Q: What does DFT-HSE06 give for ZnMnSiO5 (space group P-1) (remark: not the ground state)?
A: The calculated widest DOS gap near the Fermi level E_F is 3.036 eV, the calculated energy separation between the highest filled and lowest empty states is 3.036 eV and the maximum spin magnetic moment on a single atom is 2.757 μ_B.

Task: estimate the DFT-HSE06 result for Cl substituting for O (next to 2 Bi and 1 In) in InBiO4 (space group P2/c) (1 in 16).
Answer: calculated widest DOS gap near the Fermi level E_F 1.524 eV and calculated energy separation between the highest filled and lowest empty states 0.000 eV

Task: estimate the DFT-PBEsol result for a (10-10)-oriented surface of Ti3TaNb2Ru6 (space group P-3m1) (3.8 Å film).
Answer: γ_surf 2.73 J m-2

Task: estimate the GFN1-xTB (tight binding) result for LiCuAg2Cl4 (space group I-42m).
Answer: Debye temperature from elastic constants 155.2 K